| compound | symmetry | case | functional | lattice parameter a [Å] | c [Å] | avg. dopant–NN distance (12 neighbors) [Å] | change in cell volume per atom [%] |
|---|---|---|---|---|---|---|---|
| FeCo7Ni2 | P3m1 | Ru substituting for Co (site 2 of 7), 3.57% Ru | DFT-r2SCAN | 2.486 | 20.32 | 2.507 | 1.003 |